crystal, space group, functional, remark, heat of formation [eV/atom]
Sr3Zn6As2PSb3, P31m, PBE+D3(BJ), doubtful: it includes the strain energy of another functional's geometry, -0.54
cerium ruthenium silicide CeRu₂Si₂, "I4/mmm, tetragonal", PBE, doubtful: it includes the strain energy of another functional's geometry, -0.85
Ge₂BiSbTe₅, "Cm, monoclinic", PBEsol, -, -0.08
intermetallic AuTl₂, "I4/mcm, tetragonal", PET-OMAD-S (machine-learned potential), -, -0.01